First-principles data

Ni11AuSn4Te8 (P63/mmc, No. 194), (0001) slab / learned potential, on a structure that it relaxed and DFT didn't / ML-potential ΔE_ads(COOH) on the ML-relaxed, not DFT-relaxed, structure: -0.23 eV / ML-potential ΔE_ads(HCOO) on the ML-relaxed, not DFT-relaxed, structure: -0.39 eV / E_ads(COOH) − E_ads(HCOO) (MLIP energies, MLIP-relaxed geometry, no DFT relaxation): 0.16 eV